Calculated properties

TiAuAg2 (space group P4/mmm); GGA-PBE; density of states within about 0.2 eV of the Fermi energy: 0.666 states/eV per atom; spin polarization near the Fermi level: 23.31 %; maximum atom-resolved spin moment: 0.911 Bohr magnetons
3R-niobium(IV) sulfide; r²SCAN; density of states within about 0.2 eV of the Fermi energy: 0.841 states/eV per atom; ⟨vF⟩: 2.469 10⁵ m/s
(110) NaCl-type indium(II) telluride surface, film thickness 17.4 Å; revPBE+D3(BJ) (remark: doubtful); density of states within about 0.2 eV of the Fermi energy: 0.510 states/eV per atom
In2Ag, slab cut parallel to the (101) plane, ca. 9 Å thick; revPBE+SOC (remark: doubtful); density of states within about 0.2 eV of the Fermi energy: 0.389 states/eV per atom